r2SCAN+rVV10 gives Ca₂Sn₂Bi intermetallic (P4/mbm) an E_form of -0.65 eV/atom.

r²SCAN gives Bi4(BO3)4(O2) (P-1) an E_form of -1.74 eV/atom.

r2SCAN+rVV10 predicts that C₈H₆FKO₃ (P2₁/c) has an E_form of -0.57 eV/atom.

r²SCAN predicts that BaNiPu2N4 (Cmcm) has an E_form of -1.11 eV/atom.

r²SCAN gives KAgCO₃ (potassium silver carbonate) (Pcca) an E_form of -1.42 eV/atom.

r²SCAN predicts that PuP₄O₁₂ (P1̄) has an E_form of -2.54 eV/atom.

r2SCAN+rVV10 gives K₂UGeTe₄ (P2/m) an E_form of -0.91 eV/atom.

r²SCAN predicts that SrCa intermetallic (P4/nmm) has an E_form of 0.01 eV/atom.

r2SCAN+rVV10 gives C₁₀H₁₂La₂O₁₆ (P2₁/c) an E_form of -1.27 eV/atom.

r2SCAN+rVV10 gives lanthanum bismuth antimonide (LaBi₂Sb₂) (Cmcm) an E_form of -0.53 eV/atom.

r2SCAN+rVV10 predicts that SrPbI4 (P2/m) has an E_form of -1.33 eV/atom.

r2SCAN+rVV10 gives BaUTe6 (P21/c) an E_form of -0.94 eV/atom.

r2SCAN+rVV10 gives strontium lanthanum indium oxide (SrLa₂InO) (P4/mmm) an E_form of -1.56 eV/atom.

r2SCAN+rVV10 predicts that La₃P₂Te (P3̄m1) has an E_form of -1.90 eV/atom.

r²SCAN gives ZrCoAl₂ intermetallic (Pnma) an E_form of -0.52 eV/atom.

r²SCAN predicts that Er₄(Te₄O₁₀)(SO₄)₄ (P1̄) has an E_form of -2.12 eV/atom.

r²SCAN predicts that Ag₅Au₃ intermetallic (I4̄m2) has an E_form of -0.07 eV/atom.

r2SCAN+rVV10 predicts that K₂HgPo₂ (Ibam) has an E_form of -0.74 eV/atom.

r²SCAN gives HfCrAl₄ intermetallic (Pmma) an E_form of -0.11 eV/atom.

r²SCAN gives molybdenum chromium carbide (MoCr₂₂C₆) (Fm3̄m) an E_form of 0.12 eV/atom.

r²SCAN predicts that barium zirconium niobium oxide (BaZrNb₂O₈) (P3̄m1) has an E_form of -3.15 eV/atom.

r²SCAN gives Sr₃AgSn₃ intermetallic (C2/m) an E_form of -0.70 eV/atom.

r²SCAN gives Ca₃Ag₆In₅ intermetallic (Immm) an E_form of -0.34 eV/atom.

r²SCAN predicts that Sc3TlC (Pm-3m) has an E_form of -0.76 eV/atom.

r²SCAN predicts that HfFe₄Sn intermetallic (F4̄3m) has an E_form of -0.12 eV/atom.

r²SCAN gives Fe₃Rh₄Sn intermetallic (P4/mmm) an E_form of -0.28 eV/atom.

r²SCAN predicts that LaPdGa5 (P4/mmm) has an E_form of -0.52 eV/atom.

r²SCAN gives Mo₂Rh₉Pd intermetallic (P4/mmm) an E_form of -0.16 eV/atom.

r2SCAN+rVV10 predicts that barium chromium selenide (Ba₂CrSe₃) (Pnma) has an E_form of -1.77 eV/atom.

r²SCAN gives Cu₇Ag₂Au₂ intermetallic (P1̄) an E_form of 0.08 eV/atom.

r²SCAN predicts that MgAu₆Zn₅ intermetallic (Cmmm) has an E_form of -0.29 eV/atom.

r²SCAN gives CeYZn₂As₂O₂ (P4mm) an E_form of -2.02 eV/atom.